YSi in Cmcm, randomly placed Y atoms on Si sites, 6.2 per 100 lattice sites, or 12% of the Si sites by PBEsol → typical Si–Si nearest-neighbor distance 2.48 angstrom, typical d_NN(Si→Y) 2.89 angstrom, typical Y–Y nearest-neighbor distance 3.25 angstrom